Computed values

Compound	Symmetry	System	Functional	ΔE_f [eV/atom]
stannite Cu2CdSiTe4	I-42m	-	r²SCAN+rVV10	-0.20
Ge0.973C0.027	Fd-3m	random alloy	r²SCAN	0.07
Cr0.143Hf0.857Se2	P-3m1	substitutionally disordered alloy	r²SCAN+rVV10	-1.40
monoclinic HInSe2	Pc	-	r²SCAN+rVV10	-0.42